Relaxed structures from a DFT study of the etch step (*C)3Si• + NF3(g) → (*C)3SiF + NF2(g) (the dangling bond taking F from NF3) on 4H-SiC(0001), with one H on each top Si atom

They can include metastable forms, forms that only their symmetry keeps from distorting, and reference structures, such as a clean host or a free molecule. Many lattices were held, and may come from another functional. Learned potentials proposed many of the starting structures, and made any amorphous part.

A slab (48 C, 3 F, 23 H, 1 N and 48 Si atoms, net moment 1 μB), relaxed in r2SCAN+rVV10 with the first 36 atoms held:
123
Lattice="10.6518 0 0 -5.3259 9.2248 0 0 0 27.5" pbc="T T F"
H 0 0 6
H 5.326 0 6
H 2.663 1.537 6
H 7.989 1.537 6
H 0 3.075 6
H 5.326 3.075 6
H -2.663 4.612 6
H 2.663 4.612 6
H 0 6.15 6
H 5.326 6.15 6
H -2.663 7.687 6
H 2.663 7.687 6
C 0 0 7.098
C 5.326 0 7.098
C 2.663 1.537 7.098
C 7.989 1.537 7.098
C 0 3.075 7.098
C 5.326 3.075 7.098
C -2.663 4.612 7.098
C 2.663 4.612 7.098
C 0 6.15 7.098
C 5.326 6.15 7.098
C -2.663 7.687 7.098
C 2.663 7.687 7.098
Si 3.551 0 7.729
Si 8.877 0 7.729
Si 0.888 1.537 7.729
Si 6.214 1.537 7.729
Si -1.775 3.075 7.729
Si 3.551 3.075 7.729
Si 0.888 4.612 7.729
Si 6.213 4.612 7.729
Si -1.775 6.15 7.729
Si 3.551 6.15 7.729
Si -4.438 7.687 7.729
Si 0.888 7.687 7.729
C 3.551 0 9.615
C 8.877 0 9.615
C 0.888 1.537 9.615
C 6.214 1.538 9.616
C -1.775 3.075 9.615
C 3.55 3.075 9.615
C 0.887 4.612 9.615
C 6.214 4.612 9.615
C -1.776 6.15 9.615
C 3.55 6.15 9.615
C -4.438 7.687 9.616
C 0.888 7.688 9.615
Si 0 0 10.245
Si 5.326 0 10.245
Si 2.663 1.537 10.244
Si 7.99 1.537 10.243
Si 0 3.074 10.243
Si 5.326 3.075 10.243
Si -2.663 4.612 10.243
Si 2.663 4.612 10.245
Si 5.325 6.149 10.243
Si 0 6.151 10.243
Si -2.662 7.687 10.243
Si 2.663 7.687 10.244
C 0.001 -0.001 12.128
C 5.326 0 12.127
C 2.663 1.537 12.126
C 7.99 1.537 12.126
C 0 3.073 12.126
C 5.325 3.076 12.126
C -2.663 4.612 12.126
C 2.662 4.612 12.127
C 5.325 6.149 12.125
C -0.001 6.151 12.125
C -2.662 7.688 12.126
C 2.663 7.687 12.126
Si 1.776 -0.001 12.763
Si 7.102 0 12.761
Si -0.887 1.537 12.761
Si 4.438 1.538 12.761
Si 1.775 3.075 12.762
Si 7.101 3.074 12.759
Si -0.886 4.612 12.758
Si 4.438 4.613 12.76
Si 1.775 6.15 12.762
Si -3.552 6.151 12.758
Si -0.888 7.688 12.762
Si 4.438 7.687 12.762
C 1.776 0.001 14.655
C -0.888 1.538 14.653
C 4.437 1.537 14.652
C 1.776 3.074 14.654
C 7.097 3.067 14.655
C -0.88 4.612 14.652
C 4.438 4.612 14.652
C -3.555 6.157 14.651
C 1.776 6.15 14.653
C -0.888 7.687 14.654
C 4.437 7.688 14.653
C 1.775 9.223 14.652
Si 0 0 15.271
Si 5.326 0 15.27
Si 2.664 1.537 15.272
Si 7.99 1.533 15.273
Si 0.001 3.074 15.273
Si 5.322 3.074 15.271
Si -2.663 4.613 15.252
Si 2.663 4.613 15.27
Si 0.001 6.151 15.274
Si 5.323 6.151 15.273
Si -2.663 7.689 15.274
Si 2.663 7.687 15.27
H 5.327 0.002 16.76
H 10.648 0.004 16.761
H 2.668 1.539 16.763
H 7.991 1.525 16.762
H -0.001 3.075 16.764
H 5.313 3.073 16.761
H 2.668 4.613 16.76
H 0.004 6.149 16.763
H 5.323 6.153 16.762
H -2.663 7.686 16.764
H 2.662 7.688 16.76
N 7.273 3.591 18.784
F 6.711 4.815 19.104
F 8.471 3.645 19.472
F 6.533 2.729 19.575

A slab (48 C, 3 F, 23 H, 1 N and 48 Si atoms, net moment 1 μB), relaxed in r2SCAN+rVV10 with the first 36 atoms held:
123
Lattice="10.6518 0 0 -5.3259 9.2248 0 0 0 27.5" pbc="T T F"
H 0 0 6
H 5.326 0 6
H 2.663 1.537 6
H 7.989 1.537 6
H 0 3.075 6
H 5.326 3.075 6
H -2.663 4.612 6
H 2.663 4.612 6
H 0 6.15 6
H 5.326 6.15 6
H -2.663 7.687 6
H 2.663 7.687 6
C 0 0 7.098
C 5.326 0 7.098
C 2.663 1.537 7.098
C 7.989 1.537 7.098
C 0 3.075 7.098
C 5.326 3.075 7.098
C -2.663 4.612 7.098
C 2.663 4.612 7.098
C 0 6.15 7.098
C 5.326 6.15 7.098
C -2.663 7.687 7.098
C 2.663 7.687 7.098
Si 3.551 0 7.729
Si 8.877 0 7.729
Si 0.888 1.537 7.729
Si 6.214 1.537 7.729
Si -1.775 3.075 7.729
Si 3.551 3.075 7.729
Si 0.888 4.612 7.729
Si 6.213 4.612 7.729
Si -1.775 6.15 7.729
Si 3.551 6.15 7.729
Si -4.438 7.687 7.729
Si 0.888 7.687 7.729
C 3.551 0 9.615
C 8.877 0 9.615
C 0.888 1.537 9.615
C 6.214 1.538 9.615
C -1.775 3.075 9.615
C 3.55 3.075 9.615
C 0.887 4.612 9.615
C 6.214 4.612 9.615
C -1.775 6.15 9.615
C 3.55 6.15 9.615
C -4.438 7.687 9.615
C 0.888 7.687 9.615
Si 0 0 10.244
Si 5.326 0 10.244
Si 2.663 1.537 10.243
Si 7.989 1.537 10.243
Si 0 3.074 10.243
Si 5.326 3.075 10.243
Si -2.663 4.612 10.243
Si 2.663 4.612 10.244
Si 5.326 6.149 10.243
Si 0 6.15 10.243
Si -2.662 7.687 10.243
Si 2.663 7.687 10.243
C 5.326 0 12.126
C 2.663 1.537 12.125
C 7.99 1.537 12.125
C 0 3.074 12.125
C 5.325 3.076 12.125
C -2.663 4.612 12.127
C 2.662 4.612 12.126
C 5.325 6.149 12.125
C -0.001 6.151 12.125
C -2.661 7.688 12.125
C 2.663 7.687 12.126
C -5.325 9.224 12.127
Si 1.776 0 12.761
Si 7.102 0 12.761
Si -0.887 1.537 12.76
Si 4.438 1.538 12.76
Si 1.775 3.075 12.761
Si 7.101 3.074 12.758
Si -0.886 4.612 12.758
Si 4.438 4.613 12.76
Si 1.775 6.15 12.761
Si -3.551 6.151 12.758
Si -0.887 7.688 12.762
Si 4.438 7.687 12.761
C 1.776 0.001 14.652
C -0.887 1.537 14.652
C 4.437 1.537 14.65
C 1.776 3.074 14.652
C 7.097 3.067 14.653
C -0.879 4.612 14.653
C 4.438 4.613 14.651
C 1.776 6.15 14.651
C -3.555 6.157 14.652
C -0.887 7.688 14.654
C 4.438 7.687 14.652
C 1.775 9.223 14.651
Si 0 -0.001 15.269
Si 5.326 0.001 15.271
Si 2.663 1.537 15.27
Si 7.99 1.534 15.271
Si 0.002 3.073 15.273
Si 5.322 3.074 15.269
Si -2.663 4.613 15.253
Si 2.663 4.612 15.269
Si 5.324 6.15 15.273
Si 0.002 6.151 15.273
Si -2.663 7.689 15.273
Si 2.663 7.687 15.269
H 0.001 -0.001 16.759
H 5.329 0.009 16.762
H 2.665 1.538 16.76
H 7.994 1.528 16.76
H 0.003 3.072 16.762
H 5.311 3.073 16.756
H 2.663 4.613 16.759
H 5.324 6.149 16.762
H 0.003 6.15 16.762
H -2.665 7.689 16.762
H 2.661 7.685 16.759
F 7.406 3.517 18.806
N 6.517 2.513 19.155
F 5.431 3.25 19.597
F 7.055 2.064 20.347

A slab (48 C, 3 F, 23 H, 1 N and 48 Si atoms, net moment 1 μB), relaxed in r2SCAN+rVV10 with the first 36 atoms held:
123
Lattice="10.6518 0 0 -5.3259 9.2248 0 0 0 27.5" pbc="T T F"
H 0 0 6
H 5.326 0 6
H 2.663 1.537 6
H 7.989 1.537 6
H 0 3.075 6
H 5.326 3.075 6
H -2.663 4.612 6
H 2.663 4.612 6
H 0 6.15 6
H 5.326 6.15 6
H -2.663 7.687 6
H 2.663 7.687 6
C 0 0 7.098
C 5.326 0 7.098
C 2.663 1.537 7.098
C 7.989 1.537 7.098
C 0 3.075 7.098
C 5.326 3.075 7.098
C -2.663 4.612 7.098
C 2.663 4.612 7.098
C 0 6.15 7.098
C 5.326 6.15 7.098
C -2.663 7.687 7.098
C 2.663 7.687 7.098
Si 3.551 0 7.729
Si 8.877 0 7.729
Si 0.888 1.537 7.729
Si 6.214 1.537 7.729
Si -1.775 3.075 7.729
Si 3.551 3.075 7.729
Si 0.888 4.612 7.729
Si 6.213 4.612 7.729
Si -1.775 6.15 7.729
Si 3.551 6.15 7.729
Si -4.438 7.687 7.729
Si 0.888 7.687 7.729
C 3.551 0 9.615
C 8.877 0 9.615
C 0.888 1.537 9.615
C 6.214 1.537 9.615
C -1.775 3.075 9.615
C 3.551 3.075 9.615
C 0.888 4.612 9.615
C 6.214 4.612 9.615
C -1.775 6.15 9.615
C 3.551 6.15 9.615
C -4.438 7.687 9.615
C 0.888 7.687 9.615
Si 0 0 10.244
Si 5.326 0 10.244
Si 2.663 1.537 10.243
Si 7.989 1.537 10.243
Si 0.001 3.075 10.243
Si 5.326 3.075 10.243
Si -2.663 4.612 10.244
Si 2.664 4.612 10.244
Si 0.001 6.15 10.243
Si 5.326 6.15 10.243
Si -2.663 7.688 10.243
Si 2.663 7.687 10.243
C 0 0 12.125
C 5.326 -0.001 12.125
C 2.663 1.537 12.125
C 7.989 1.537 12.125
C 0.001 3.075 12.125
C 5.326 3.074 12.125
C -2.663 4.612 12.127
C 2.664 4.613 12.125
C 0.001 6.15 12.126
C 5.326 6.15 12.126
C -2.663 7.688 12.126
C 2.664 7.687 12.125
Si 1.775 0.001 12.76
Si 7.101 -0.001 12.76
Si -0.887 1.537 12.76
Si 4.438 1.537 12.76
Si 1.777 3.075 12.759
Si 7.101 3.073 12.758
Si -0.885 4.612 12.758
Si 4.439 4.612 12.761
Si 1.777 6.15 12.76
Si -3.551 6.152 12.759
Si -0.887 7.687 12.761
Si 4.438 7.688 12.76
C 7.102 0 14.649
C 4.439 1.538 14.65
C 1.776 3.075 14.649
C 1.776 -0.001 14.65
C -0.886 1.537 14.65
C 7.104 3.077 14.654
C -0.89 4.612 14.653
C 4.439 4.612 14.651
C -3.548 6.147 14.653
C 1.776 6.15 14.65
C -0.887 7.688 14.651
C 4.439 7.687 14.65
Si -2.663 4.612 15.226
Si 0.001 0 15.271
Si 5.327 0 15.27
Si 2.664 1.537 15.268
Si 7.992 1.534 15.271
Si 0.002 3.073 15.271
Si 5.324 3.075 15.273
Si 2.664 4.612 15.27
Si 5.324 6.15 15.272
Si 0.002 6.152 15.273
Si -2.661 7.689 15.273
Si 2.663 7.688 15.269
H -0.001 0.003 16.761
H 5.327 0 16.759
H 2.664 1.538 16.758
H 7.992 1.522 16.759
H 0.012 3.071 16.759
H 5.32 3.069 16.761
H 2.665 4.612 16.759
F 7.988 4.611 16.834
H 0.01 6.153 16.761
H 5.319 6.155 16.76
H -2.662 7.697 16.76
H 2.663 7.691 16.759
N -1.7 3.044 19.154
F 7.609 2.879 19.261
F -1.514 4.341 19.502

A slab (48 C, 3 F, 23 H, 1 N and 48 Si atoms, net moment 1 μB), relaxed in r2SCAN+rVV10 with the first 36 atoms held:
123
Lattice="10.6518 0 0 -5.3259 9.2248 0 0 0 27.5" pbc="T T F"
H 0 0 6
H 5.326 0 6
H 2.663 1.537 6
H 7.989 1.537 6
H 0 3.075 6
H 5.326 3.075 6
H -2.663 4.612 6
H 2.663 4.612 6
H 0 6.15 6
H 5.326 6.15 6
H -2.663 7.687 6
H 2.663 7.687 6
C 0 0 7.098
C 5.326 0 7.098
C 2.663 1.537 7.098
C 7.989 1.537 7.098
C 0 3.075 7.098
C 5.326 3.075 7.098
C -2.663 4.612 7.098
C 2.663 4.612 7.098
C 0 6.15 7.098
C 5.326 6.15 7.098
C -2.663 7.687 7.098
C 2.663 7.687 7.098
Si 3.551 0 7.729
Si 8.877 0 7.729
Si 0.888 1.537 7.729
Si 6.214 1.537 7.729
Si -1.775 3.075 7.729
Si 3.551 3.075 7.729
Si 0.888 4.612 7.729
Si 6.213 4.612 7.729
Si -1.775 6.15 7.729
Si 3.551 6.15 7.729
Si -4.438 7.687 7.729
Si 0.888 7.687 7.729
C 3.55 0 9.615
C 8.876 0 9.615
C 0.888 1.538 9.615
C 6.213 1.537 9.615
C -1.775 3.075 9.615
C 3.551 3.075 9.615
C 0.888 4.612 9.615
C 6.213 4.612 9.615
C 3.551 6.15 9.615
C -1.775 6.15 9.615
C -4.438 7.687 9.615
C 0.888 7.687 9.615
Si 0 0 10.244
Si 5.326 0 10.243
Si 2.663 1.538 10.243
Si 7.989 1.537 10.243
Si 0 3.075 10.243
Si 5.326 3.075 10.243
Si -2.663 4.613 10.244
Si 2.663 4.612 10.244
Si 0 6.15 10.243
Si 5.326 6.15 10.243
Si -2.663 7.688 10.244
Si 2.663 7.687 10.243
C 0 0.001 12.125
C 5.326 -0.001 12.125
C 2.663 1.538 12.125
C 7.989 1.537 12.125
C 0.001 3.075 12.126
C 5.326 3.075 12.126
C -2.663 4.613 12.127
C 2.663 4.612 12.125
C 0 6.15 12.126
C 5.326 6.15 12.126
C -2.663 7.688 12.126
C 2.663 7.687 12.125
Si 1.775 0.001 12.761
Si 7.101 -0.001 12.759
Si -0.887 1.537 12.761
Si 4.438 1.537 12.76
Si 1.776 3.075 12.761
Si 7.1 3.073 12.758
Si -0.886 4.612 12.759
Si 4.438 4.613 12.761
Si 1.776 6.15 12.761
Si -3.552 6.152 12.759
Si -0.888 7.687 12.761
Si 4.438 7.688 12.76
C 7.101 0.001 14.649
C 4.439 1.538 14.649
C 1.775 0 14.651
C -0.887 1.537 14.651
C 1.775 3.075 14.651
C 7.103 3.078 14.653
C -0.891 4.612 14.655
C 4.438 4.613 14.651
C -3.549 6.147 14.655
C 1.775 6.15 14.651
C -0.887 7.688 14.651
C 4.438 7.687 14.651
Si -2.664 4.612 15.231
Si 0.001 -0.001 15.27
Si 5.326 0.001 15.269
Si 2.664 1.537 15.27
Si 7.991 1.535 15.271
Si 0.001 3.072 15.273
Si 5.323 3.075 15.271
Si 2.662 4.613 15.271
Si 5.323 6.149 15.273
Si 0.001 6.153 15.273
Si -2.661 7.689 15.273
Si 2.662 7.688 15.269
H 0.001 0 16.76
H 5.327 0.001 16.758
H 2.667 1.537 16.759
H 7.99 1.526 16.758
H 0.008 3.069 16.761
H 5.314 3.072 16.757
H 2.663 4.612 16.76
F 7.986 4.608 16.837
H 0.009 6.155 16.761
H 5.317 6.155 16.761
H -2.663 7.698 16.761
H 2.66 7.692 16.759
N 6.328 1.452 19.13
F 6.809 2.72 19.146
F 4.982 1.628 19.223

A slab (48 C, 3 F, 23 H, 1 N and 48 Si atoms, net moment 1 μB), relaxed in r2SCAN+rVV10 with the first 36 atoms held:
123
Lattice="10.6518 0 0 -5.3259 9.2248 0 0 0 27.5" pbc="T T F"
H 0 0 6
H 5.326 0 6
H 2.663 1.537 6
H 7.989 1.537 6
H 0 3.075 6
H 5.326 3.075 6
H -2.663 4.612 6
H 2.663 4.612 6
H 0 6.15 6
H 5.326 6.15 6
H -2.663 7.687 6
H 2.663 7.687 6
C 0 0 7.098
C 5.326 0 7.098
C 2.663 1.537 7.098
C 7.989 1.537 7.098
C 0 3.075 7.098
C 5.326 3.075 7.098
C -2.663 4.612 7.098
C 2.663 4.612 7.098
C 0 6.15 7.098
C 5.326 6.15 7.098
C -2.663 7.687 7.098
C 2.663 7.687 7.098
Si 3.551 0 7.729
Si 8.877 0 7.729
Si 0.888 1.537 7.729
Si 6.214 1.537 7.729
Si -1.775 3.075 7.729
Si 3.551 3.075 7.729
Si 0.888 4.612 7.729
Si 6.213 4.612 7.729
Si -1.775 6.15 7.729
Si 3.551 6.15 7.729
Si -4.438 7.687 7.729
Si 0.888 7.687 7.729
C 3.551 0 9.615
C 8.877 0 9.615
C 0.888 1.537 9.615
C 6.214 1.538 9.615
C -1.776 3.075 9.615
C 3.55 3.075 9.615
C 0.887 4.613 9.615
C 6.214 4.613 9.615
C -1.776 6.15 9.615
C 3.55 6.15 9.615
C -4.438 7.687 9.615
C 0.888 7.688 9.615
Si 0 0 10.244
Si 5.326 0 10.244
Si 2.663 1.538 10.244
Si 7.989 1.538 10.243
Si -0.001 3.074 10.243
Si 5.326 3.076 10.243
Si -2.663 4.613 10.244
Si 2.663 4.613 10.244
Si 5.326 6.149 10.243
Si -0.001 6.151 10.243
Si -2.662 7.687 10.243
Si 2.663 7.688 10.243
C 0.001 -0.001 12.127
C 5.326 0.002 12.127
C 2.663 1.538 12.126
C 7.99 1.538 12.125
C -0.001 3.074 12.125
C 5.325 3.077 12.126
C -2.663 4.613 12.128
C 2.662 4.613 12.127
C 5.325 6.149 12.126
C -0.001 6.151 12.125
C -2.662 7.687 12.125
C 2.663 7.688 12.126
Si 1.776 0 12.761
Si 7.101 0.001 12.761
Si -0.888 1.537 12.76
Si 4.438 1.539 12.762
Si 1.774 3.075 12.761
Si 7.1 3.074 12.758
Si -0.887 4.613 12.758
Si 4.438 4.613 12.762
Si -3.551 6.151 12.759
Si 1.774 6.15 12.761
Si -0.888 7.689 12.76
Si 4.438 7.687 12.762
C 1.775 0.002 14.653
C 7.102 0 14.653
C -0.888 1.537 14.65
C 4.437 1.538 14.653
C 1.776 3.075 14.651
C 7.098 3.069 14.655
C -0.88 4.613 14.655
C 4.437 4.613 14.654
C -3.554 6.157 14.654
C 1.775 6.152 14.651
C -0.889 7.689 14.651
C 4.437 7.688 14.653
Si 0 0 15.27
Si 5.326 0.001 15.27
Si 2.662 1.539 15.271
Si 7.99 1.535 15.273
Si 0.002 3.071 15.27
Si 5.323 3.075 15.275
Si -2.663 4.613 15.254
Si 2.661 4.613 15.27
Si 0.002 6.155 15.27
Si 5.323 6.151 15.275
Si -2.662 7.691 15.273
Si 2.663 7.688 15.271
H -0.001 0.002 16.76
H 2.66 1.541 16.762
H 7.994 1.531 16.763
H 0.006 3.057 16.759
H 5.319 3.074 16.764
H 2.656 4.613 16.761
H 0.005 6.168 16.759
H 5.32 6.151 16.764
H -2.659 7.695 16.763
H 2.66 7.685 16.762
H 0 9.224 16.76
F -1.377 4.522 19.055
N 0.004 4.619 19.092
F 0.334 3.58 19.943
F 0.185 5.721 19.908

A slab (48 C, 3 F, 23 H, 1 N and 48 Si atoms, net moment 1 μB), relaxed in r2SCAN+rVV10 with the first 36 atoms held:
123
Lattice="10.6518 0 0 -5.3259 9.2248 0 0 0 27.5" pbc="T T F"
H 0 0 6
H 5.326 0 6
H 2.663 1.537 6
H 7.989 1.537 6
H 0 3.075 6
H 5.326 3.075 6
H -2.663 4.612 6
H 2.663 4.612 6
H 0 6.15 6
H 5.326 6.15 6
H -2.663 7.687 6
H 2.663 7.687 6
C 0 0 7.098
C 5.326 0 7.098
C 2.663 1.537 7.098
C 7.989 1.537 7.098
C 0 3.075 7.098
C 5.326 3.075 7.098
C -2.663 4.612 7.098
C 2.663 4.612 7.098
C 0 6.15 7.098
C 5.326 6.15 7.098
C -2.663 7.687 7.098
C 2.663 7.687 7.098
Si 3.551 0 7.729
Si 8.877 0 7.729
Si 0.888 1.537 7.729
Si 6.214 1.537 7.729
Si -1.775 3.075 7.729
Si 3.551 3.075 7.729
Si 0.888 4.612 7.729
Si 6.213 4.612 7.729
Si -1.775 6.15 7.729
Si 3.551 6.15 7.729
Si -4.438 7.687 7.729
Si 0.888 7.687 7.729
C 3.551 0 9.615
C 8.877 -0.001 9.615
C 0.888 1.537 9.615
C 6.214 1.538 9.616
C -1.775 3.075 9.615
C 3.55 3.075 9.615
C 0.887 4.612 9.616
C 6.214 4.612 9.615
C -1.775 6.15 9.615
C 3.55 6.15 9.615
C -4.438 7.687 9.615
C 0.888 7.688 9.615
Si 0 0 10.245
Si 5.326 0 10.245
Si 2.663 1.538 10.244
Si 7.99 1.537 10.243
Si -0.001 3.074 10.243
Si 5.325 3.076 10.243
Si -2.663 4.612 10.243
Si 2.663 4.612 10.245
Si 5.326 6.149 10.243
Si 0 6.151 10.243
Si -2.662 7.687 10.243
Si 2.663 7.687 10.244
C 0.001 -0.001 12.127
C 5.326 0.001 12.127
C 2.663 1.537 12.126
C 7.99 1.538 12.125
C -0.001 3.073 12.125
C 5.325 3.076 12.125
C -2.663 4.612 12.127
C 2.662 4.612 12.128
C 5.325 6.148 12.125
C -0.001 6.151 12.126
C -2.661 7.687 12.125
C 2.663 7.687 12.126
Si 1.776 -0.001 12.762
Si 7.102 0.001 12.762
Si -0.888 1.537 12.761
Si 4.438 1.538 12.761
Si 1.774 3.075 12.762
Si 7.101 3.074 12.758
Si -0.887 4.612 12.758
Si 4.438 4.612 12.761
Si -3.551 6.15 12.757
Si 1.774 6.15 12.762
Si -0.888 7.687 12.762
Si 4.438 7.687 12.761
C 1.776 0.001 14.653
C 7.102 -0.001 14.653
C -0.888 1.538 14.653
C 4.437 1.537 14.652
C 1.776 3.074 14.654
C 7.098 3.069 14.653
C -0.88 4.612 14.652
C 4.439 4.612 14.653
C -3.554 6.156 14.652
C 1.776 6.151 14.654
C -0.888 7.687 14.654
C 4.437 7.688 14.653
Si 0 0 15.27
Si 5.326 0 15.27
Si 2.663 1.537 15.271
Si 7.99 1.536 15.273
Si 0.001 3.073 15.275
Si 5.324 3.073 15.273
Si -2.662 4.613 15.251
Si 2.663 4.612 15.271
Si 0.001 6.151 15.275
Si 5.324 6.151 15.272
Si -2.663 7.689 15.274
Si 2.663 7.688 15.271
H 5.326 0.001 16.76
H 10.651 0 16.76
H 2.664 1.537 16.761
H 7.989 1.535 16.764
H 0.002 3.072 16.764
H 5.32 3.069 16.762
H 2.668 4.612 16.761
H 0.001 6.152 16.765
H 5.323 6.153 16.762
H -2.664 7.689 16.764
H 2.664 7.688 16.761
N 7.21 4.372 18.859
F -2.106 4.307 19.213
F 6.813 5.544 19.479
F 6.655 3.413 19.689

A slab (48 C, 3 F, 23 H, 1 N and 48 Si atoms, net moment 1 μB), relaxed in r2SCAN+rVV10 with the first 36 atoms held:
123
Lattice="10.6518 0 0 -5.3259 9.2248 0 0 0 27.5" pbc="T T F"
H 0 0 6
H 5.326 0 6
H 2.663 1.537 6
H 7.989 1.537 6
H 0 3.075 6
H 5.326 3.075 6
H -2.663 4.612 6
H 2.663 4.612 6
H 0 6.15 6
H 5.326 6.15 6
H -2.663 7.687 6
H 2.663 7.687 6
C 0 0 7.098
C 5.326 0 7.098
C 2.663 1.537 7.098
C 7.989 1.537 7.098
C 0 3.075 7.098
C 5.326 3.075 7.098
C -2.663 4.612 7.098
C 2.663 4.612 7.098
C 0 6.15 7.098
C 5.326 6.15 7.098
C -2.663 7.687 7.098
C 2.663 7.687 7.098
Si 3.551 0 7.729
Si 8.877 0 7.729
Si 0.888 1.537 7.729
Si 6.214 1.537 7.729
Si -1.775 3.075 7.729
Si 3.551 3.075 7.729
Si 0.888 4.612 7.729
Si 6.213 4.612 7.729
Si -1.775 6.15 7.729
Si 3.551 6.15 7.729
Si -4.438 7.687 7.729
Si 0.888 7.687 7.729
C 3.551 0 9.615
C 8.877 0 9.615
C 0.888 1.537 9.615
C 6.214 1.538 9.615
C -1.776 3.075 9.615
C 3.55 3.075 9.615
C 0.887 4.612 9.615
C 6.214 4.612 9.615
C -1.776 6.149 9.615
C 3.55 6.15 9.615
C -4.438 7.687 9.615
C 0.888 7.687 9.615
Si 0 0 10.244
Si 5.326 0 10.244
Si 2.663 1.538 10.244
Si 7.99 1.537 10.243
Si -0.001 3.074 10.243
Si 5.326 3.075 10.243
Si -2.663 4.612 10.244
Si 2.662 4.612 10.245
Si 5.326 6.149 10.243
Si -0.001 6.15 10.243
Si -2.662 7.687 10.243
Si 2.663 7.687 10.243
C 0 -0.001 12.127
C 5.326 0.001 12.127
C 2.663 1.538 12.126
C 7.99 1.538 12.125
C -0.001 3.073 12.126
C 5.325 3.076 12.125
C -2.663 4.612 12.128
C 2.661 4.612 12.127
C 5.325 6.148 12.125
C -0.001 6.15 12.125
C -2.662 7.687 12.125
C 2.662 7.687 12.126
Si 1.776 0 12.761
Si 7.102 0.001 12.762
Si -0.888 1.537 12.762
Si 4.438 1.538 12.761
Si 1.774 3.074 12.762
Si 7.1 3.074 12.758
Si -0.887 4.612 12.759
Si 4.437 4.612 12.76
Si -3.551 6.15 12.758
Si 1.774 6.15 12.762
Si -0.887 7.688 12.76
Si 4.438 7.687 12.761
C 1.775 0.001 14.651
C 7.102 0 14.653
C -0.888 1.537 14.655
C 4.437 1.537 14.653
C 1.775 3.074 14.654
C 7.097 3.069 14.654
C -0.882 4.613 14.654
C 4.437 4.612 14.65
C -3.555 6.157 14.655
C 1.775 6.151 14.653
C -0.887 7.687 14.65
C 4.437 7.687 14.651
Si 5.326 0 15.27
Si 2.662 1.537 15.271
Si 7.989 1.536 15.275
Si 0.001 3.073 15.275
Si 5.322 3.075 15.273
Si -2.664 4.612 15.254
Si 2.662 4.612 15.27
Si 5.321 6.149 15.27
Si 0.001 6.152 15.274
Si -2.661 7.691 15.27
Si 2.663 7.688 15.271
Si -5.326 9.223 15.271
H 2.661 1.534 16.762
H 7.989 1.535 16.765
H 0 3.074 16.765
H 5.317 3.077 16.763
H 2.664 4.613 16.759
H 5.307 6.145 16.758
H 0.002 6.157 16.763
H -2.649 7.701 16.758
H 2.665 7.687 16.761
H -5.322 9.217 16.762
H -0.001 9.223 16.759
F 7.239 5.898 19.066
N 6.545 7.097 19.087
F 5.477 6.786 19.91
F -3.317 7.862 19.927
